r²SCAN+rVV10 predicts that the reaction Zr* + 4 F* + 2 Ga(NMe2)3(g) → Zr vacancy + ZrF2(NMe2)2(g) + 2 GaF(NMe2)2(g) at a top Zr atom (originally bonded to 6 F; already out on the surface, 6.4 Å from its lattice site) on F-terminated m-ZrO2(-111) (18.0 F nm⁻²) (for a reconstructed variant of the surface, lateral cell area 1.33 nm²) (remark: this method missed its lab check on which materials etch; the surface has many rebuilt forms, and lower ones may exist; the surface is metastable, as it has a lower form) has an overall energy of reaction per atom etched of 3.38 eV.

HSE06 predicts that the Ge_Si-S_O complex in α-quartz SiO2 (charge +1, spin 1/2, about C1 symmetry, nucleus: S with 1 Si at 2.18 Å and 1 Ge at 2.25 Å, part of the defect and with the most spin) (remark: the isotropic part lacks core polarization) has a ³³S HFC tensor principal component (smallest in magnitude) of -58.7 MHz, a ³³S A-tensor eigenvalue with the middle absolute value of -61.1 MHz and a sulfur-33 hyperfine interaction principal value of greatest magnitude of 189 MHz.